amorphous SiO2 with 4.1 OH per nm², reaction [C4H9O3P]H* + MoOCl4 → [C4H9O3P]MoOCl3* + HCl at a full inhibitor layer of butylphosphonic acid (bound by BuPO3H2 + OH* → PC4H10O3* + H2O; 3.4 per nm²), less one molecule per cell,, 1.45 nm² cell, gas at 10 Pa; transition-state theory on rev-vdW-DF2//r²SCAN+rVV10 (remark: not checked against measurements; from a constrained structure, not a true saddle; one patch of a glass that a learned potential made; the products lie above the transition state; the slab has a lower form; with estimated vibrations); Arrhenius activation energy of the reaction from the adsorbed state (400 °C) 1.25 eV; log10 of the rate constant of the reaction from the adsorbed state in s⁻¹ (400 °C) 3.8; log10 of the reaction probability per collision (400 °C) -6.7